the reaction of HCl with SnF3–OSn(OH)3 (model compound for SnO2) that cleaves the Sn–O linkage in aqueous solution (3 further explicit waters, etchant at 1 mol/L, its parts already together, a path on which the metal first binds the new group) was studied in LC-ωPBE-D3(BJ)/SMD//B3LYP-D4 (remark: this method missed its lab check; includes the metal's uptake of water; the metal may hold too few waters; forms with a further bridge, which can be much lower, were left out), where its Gibbs free energy of the reactant complex relative to the separated reactants at 25 °C equals -140.2 kJ mol⁻¹, its first transition-state free energy referenced to the reactants at infinite separation (tin–chlorine bond formation, 25 °C) equals -101.7 kJ mol⁻¹, its Gibbs energy with respect to the infinitely separated reactants of the intermediate with the bond intact and a new group other than water coordinated to the metal at 25 °C equals -198.1 kJ mol⁻¹, its free energy of the second transition state (Sn–O bond breaking) relative to the isolated reactants at 25 °C equals -129.5 kJ mol⁻¹ and its Gibbs free energy of the product complex relative to the separated reactants at 25 °C equals -161.8 kJ mol⁻¹. Within PBE0-D3(BJ)/SMD//B3LYP-D4, the aqueous cleavage of the In-N bond of InCl2(H2O)-NHIn(OH)2(H2O) (a cluster model of InN) by HF (3 further explicit waters, etchant at 1 mol/L, a path on which the metal first binds the new group) (remark: this method missed its lab check; includes the metal's uptake of water; the metal may hold too few waters; forms with a further bridge, which can be much lower, were left out) is found to have a Gibbs free energy of the reactant complex relative to the separated reactants at 25 °C of -34.5 kJ mol⁻¹, a first transition-state free energy referenced to the reactants at infinite separation (indium–fluorine bond formation, 25 °C) of 1.2 kJ mol⁻¹, a Gibbs energy with respect to the infinitely separated reactants of the intermediate with the bond intact and a new group other than water coordinated to the metal at 25 °C of -34.5 kJ mol⁻¹, a free energy of the second transition state (In–N bond breaking and hydrogen transfer) with respect to the isolated reactants at 25 °C of 26.2 kJ mol⁻¹ and a Gibbs free energy of the product complex relative to the separated reactants at 25 °C of -51.1 kJ mol⁻¹. Within LC-ωPBE-D3(BJ)/SMD//B3LYP-D4, TiF3-NHTi(OH)3 + HO2⁻ in water, Ti-N cleavage with the O-O bond of HO2⁻ preserved (cluster model of the oxidized surface of a nitride of Ti) (3 further explicit waters, etchant at 1 mol/L, a path on which the metal first binds the new group) (remark: this method missed its lab check; includes the metal's uptake of water; the metal may hold too few waters; forms with a further bridge, which can be much lower, were left out) is found to have a Gibbs free energy of the reactant complex relative to the separated reactants at 25 °C of -135.7 kJ mol⁻¹, a first transition-state free energy referenced to the reactants at infinite separation (titanium–oxygen bond formation, 25 °C) of -106.5 kJ mol⁻¹, a G(first intermediate) − G(separated reactants) at 25 °C (intermediate with the bond intact and a new non-water group on the metal) of -122.8 kJ mol⁻¹, a Gibbs energy ΔG of transition state 2 (transfer of hydrogen) relative to the infinitely separated reactants at 25 °C of -110.1 kJ mol⁻¹, a second-intermediate free energy referenced to the free reactants (bond not yet broken, entering group other than water bonded to the metal, 25 °C) of -136.7 kJ mol⁻¹ and a Gibbs energy ΔG of transition state 3 (involving 2 hydrogen transfers) at 25 °C referenced to the reactants at infinite separation of -141.8 kJ mol⁻¹. Si–N bond rupture upon HF attack on the silicon nitride model compound Si(OH)3-NHSi(NH2)3 in aqueous media (3 further explicit waters, etchant at 1 mol/L, associative path) was studied in ωB97M-V/C-PCM//B3LYP-D4 (remark: this method missed its lab check), where its Gibbs free energy of the reactant complex relative to the separated reactants at 25 °C equals -12.7 kJ mol⁻¹, its first transition-state free energy referenced to the reactants at infinite separation (silicon–fluorine bond formation, 25 °C) equals 30.5 kJ mol⁻¹, its Gibbs energy of the addition intermediate at 25 °C measured from the isolated reactants equals -10.4 kJ mol⁻¹, its free energy of the second transition state (Si–N bond breaking) relative to the isolated reactants at 25 °C equals -8.7 kJ mol⁻¹ and its Gibbs free energy of the product complex relative to the separated reactants at 25 °C equals -29.8 kJ mol⁻¹. Within DLPNO-CCSD(T)/CBS//B3LYP-D4 plus ωB97M-V/SMD solvation, the aqueous cleavage of the Si-B bond of SiH2(OH)-BH3⁻ (a cluster model of boron-doped silicon) by acid hydrolysis with H3O⁺ (3 further explicit waters, etchant at 1 mol/L, direct path with no adduct) (remark: this method missed its lab check; probably too high, as the hydronium must stay beside the bond) is found to have a Gibbs free energy of the reactant complex relative to the separated reactants at 25 °C of 20.9 kJ mol⁻¹, a Gibbs free energy of the first transition state (H transfer) relative to the separated reactants at 25 °C of 67.4 kJ mol⁻¹, a relative Gibbs energy of the intermediate (bond unbroken, 25 °C, separated reactants = 0) of -2.5 kJ mol⁻¹, a relative free energy of the second TS (reference: separated reactants), Si–O bond forming as the Si–B bond breaks, 25 °C of 7.4 kJ mol⁻¹ and a Gibbs free energy of the product complex relative to the separated reactants at 25 °C of -60.4 kJ mol⁻¹. Within LC-ωPBE-D3(BJ)/SMD//B3LYP-D4, H3PO4-assisted hydrolysis of the Si–N bond in the silicon nitride cluster model Si(OH)2F-NHSiH3 in aqueous solution (3 further explicit waters, etchant at 1 mol/L, associative path) (remark: this method missed its lab check) is found to have a Gibbs free energy of the reactant complex relative to the separated reactants at 25 °C of 12.6 kJ mol⁻¹. the reaction of HCl with Ti(OH)3–OTi(OH)3 (model compound for TiO2) that cleaves the Ti–O linkage in aqueous solution (3 further explicit waters, etchant at 1 mol/L, its parts already together, a path on which the metal first binds the new group) was studied in r²SCAN-D4/SMD//B3LYP-D4 (remark: this method missed its lab check; includes the metal's uptake of water; the metal may hold too few waters; forms with a further bridge, which can be much lower, were left out), where its Gibbs free energy of the reactant complex relative to the separated reactants at 25 °C equals -33.5 kJ mol⁻¹, its first transition-state free energy referenced to the reactants at infinite separation (titanium–chlorine bond formation, 25 °C) equals -16.8 kJ mol⁻¹, its Gibbs energy with respect to the infinitely separated reactants of the intermediate with the bond intact and a new group other than water coordinated to the metal at 25 °C equals -13.3 kJ mol⁻¹, its free energy of the second transition state (Ti–O bond breaking) relative to the isolated reactants at 25 °C equals 21.8 kJ mol⁻¹ and its Gibbs free energy of the product complex relative to the separated reactants at 25 °C equals 5.4 kJ mol⁻¹. the splitting of Ga(OH)2(H2O)-OGa(OH)2(H2O) (model cluster for Ga2O3) at its Ga–O bond by aqueous HF with two etchant molecules taking part (3 further explicit waters, etchant at 1 mol/L, its parts already together, a path on which the metal first binds the new group) was studied in r²SCAN-D4/SMD//B3LYP-D4 (remark: this method missed its lab check; includes the metal's uptake of water; the metal may hold too few waters; forms with a further bridge, which can be much lower, were left out), where its Gibbs free energy of the reactant complex relative to the separated reactants at 25 °C equals -39.3 kJ mol⁻¹, its first transition-state free energy referenced to the reactants at infinite separation (gallium–fluorine bond formation, 25 °C) equals -25.3 kJ mol⁻¹, its G(first intermediate) − G(separated reactants) at 25 °C (intermediate with the bond intact and a new non-water group on the metal) equals -63.9 kJ mol⁻¹, its Gibbs free energy change ΔG on going from the separated reactants to the second TS (Ga–F bond formation) at 25 °C equals -39.3 kJ mol⁻¹ and its ΔG(TS3, Ga–O cleavage) vs. separated reactants at 25 °C equals -41.5 kJ mol⁻¹. the aqueous cleavage of the Si-O bond of Si(OH)3-OAs(OH)2 (a cluster model of arsenic-doped oxide) by HF with H3PO4 (3 further explicit waters, etchant at 1 mol/L, its parts already together, associative path) was studied in ωB97M-V/SMD//B3LYP-D4 (remark: this method missed its lab check), where its Gibbs free energy of the reactant complex relative to the separated reactants at 25 °C equals 17.0 kJ mol⁻¹, its relative Gibbs energy of TS1 (Si-F bond forming and H transfer, 25 °C, separated reactants taken as zero) equals 52.3 kJ mol⁻¹, its relative Gibbs energy of intermediate 1 (adduct, 25 °C, separated reactants = 0) equals 22.8 kJ mol⁻¹, its Gibbs energy ΔG of transition state 2 (transfer of hydrogen) relative to the infinitely separated reactants at 25 °C equals 28.4 kJ mol⁻¹, its ΔG of the second intermediate vs. separated reactants (adduct, 25 °C) equals 24.1 kJ mol⁻¹ and its ΔG(TS3, Si–O cleavage) vs. separated reactants at 25 °C equals 38.9 kJ mol⁻¹. Within ωB97M-V/SMD//B3LYP-D4, the reaction of the F⁻ anion with Y(OH)F(H2O)–OY(OH)2(H2O) (model compound for Y2O3) that cleaves the Y–O linkage in water (3 further explicit waters, etchant at 1 mol/L, a path on which the metal first binds the new group) (remark: this method missed its lab check; includes the metal's uptake of water; the metal may hold too few waters; forms with a further bridge, which can be much lower, were left out) is found to have a Gibbs free energy of the reactant complex relative to the separated reactants at 25 °C of -61.9 kJ mol⁻¹, a first transition-state free energy referenced to the reactants at infinite separation (yttrium–fluorine bond formation, 25 °C) of -38.8 kJ mol⁻¹ and a Gibbs free energy of the product complex relative to the separated reactants at 25 °C of -45.4 kJ mol⁻¹. Within LC-ωPBE-D3(BJ)/SMD//B3LYP-D4, aqueous Si–Si hydrolysis of the silicon model cluster SiF3–Si(OH)3 (3 further explicit waters, in pure water, associative path) (remark: this method missed its lab check) is found to have a Gibbs free energy of the reactant complex relative to the separated reactants at 25 °C of 2.3 kJ mol⁻¹, a ΔG‡(TS1) relative to separated reactants (Si–O formation + 2 H transfers, 25 °C) of 36.3 kJ mol⁻¹, a Gibbs energy of the addition intermediate at 25 °C measured from the isolated reactants of 9.9 kJ mol⁻¹, a free energy of the second transition state (Si–Si bond breaking with hydrogen transfer) with respect to the isolated reactants at 25 °C of 108.5 kJ mol⁻¹ and a Gibbs free energy of the product complex relative to the separated reactants at 25 °C of -110.3 kJ mol⁻¹. Within r²SCAN-D4/SMD//B3LYP-D4, aqueous-phase Si–O bond scission by H3PO4 + H3O⁺ in the SiO2 model cluster Si(OSiH3)2(OH)-OH (3 further explicit waters, etchant at 1 mol/L, its parts already together, associative path) (remark: this method missed its lab check) is found to have a Gibbs free energy of the reactant complex relative to the separated reactants at 25 °C of 24.7 kJ mol⁻¹, a first transition-state free energy referenced to the reactants at infinite separation (silicon–oxygen bond formation, 25 °C) of 73.6 kJ mol⁻¹, a relative Gibbs energy of intermediate 1 (adduct, 25 °C, separated reactants = 0) of 49.4 kJ mol⁻¹, a ΔG of the second intermediate vs. separated reactants (adduct, 25 °C) of 60.4 kJ mol⁻¹, a free energy of the second transition state (Si–O bond breaking) relative to the isolated reactants at 25 °C of 61.9 kJ mol⁻¹ and a Gibbs free energy of the product complex relative to the separated reactants at 25 °C of 16.8 kJ mol⁻¹.